Calculated properties

| formula | space group | theory | remark | result |
|---|---|---|---|---|
| rhombohedral C₂₁H₂₁OP | R3 | r2SCAN+rVV10 | - | compression modulus 12 GPa |
| monoclinic Tl₂MgVCl₆ | P2₁/c | r2SCAN+U | - | mean Tl Bader volume 30.0 Å^3; mean Mg Bader volume 5.5 Å^3; mean V Bader volume 11.4 Å^3; mean Cl Bader volume 28.1 Å^3 |
| cubic Tl₄CaCd₃F₁₂ | Im3̄m | r²SCAN | - | energy above the convex hull 17 meV atom⁻¹; crystal binding energy relative to isolated atoms 3.71 eV/atom; mass per unit volume 6.85 g/cm^3; formation energy with SOC -2.461 eV/atom |
| monoclinic Ba₅LaTe₆ | C2/m | r2SCAN+rVV10 | - | magnetization M 0.00 μB per atom |
| tetragonal lanthanum ditelluride (LaTe₂) | P4/nmm | r2SCAN+rVV10 | metallic, and in good metals electrons carry most of the heat | Pugh ratio (K/G) 2.09; vl 3.74 km s⁻¹; transverse sound velocity 2.02 km s⁻¹; Debye-averaged speed of sound 2.26 km s⁻¹; Debye temperature 212 K; minimum lattice thermal conductivity 0.43 W m⁻¹ K⁻¹ |
| Sr2NiF8 | C2/m | r2SCAN+U | - | electron effective mass along b 2.8 m_0; electron effective mass along an axis tilted 25 degrees from [101] 22 m_0 |
| trigonal InGaTeO₆ | P3̄1c | r2SCAN + spin-orbit coupling | - | spin-orbit-induced spin splitting in the valence band 0.00 meV; VB spin-splitting coefficient α 0.00 eV Å; conduction band spin-splitting energy 0.00 meV; conduction-band spin-splitting coefficient α 0.00 eV Å |
| cubic Sr₂GaRuO₆ | Fm3̄m | r²SCAN | - | NN Ru–O separation 1.94 Å; NN Ga–O separation 1.96 Å; NN Sr–O separation 2.76 Å |